First-principles data

| compound | space group | method | result |
|---|---|---|---|
| Lu₂Cu₂O₅ | Pna2₁, orthorhombic | r²SCAN+U+rVV10 | density 8.33 g/cc; formation energy ΔE_cp relative to the most competing phases 22 meV atom⁻¹ |
| V₃P | P4₂/n, tetragonal | r2SCAN meta-GGA | net magnetization 0.0 μB/atom |
| HgW₂SeS₃ | P2/m, monoclinic | r2SCAN meta-GGA | volume per atom 21 Å3/atom |
| Ba₂OTe | P4/nmm, tetragonal | HSE06 hybrid DFT | ΔH_f -2.3 eV atom⁻¹ |